Simulation summary

## LiCoVF₇ in P1̄
r2SCAN+U results
crystallographic density Dx: 3.70 g/cm^3
formation energy with respect to competing phases: 33 meV atom⁻¹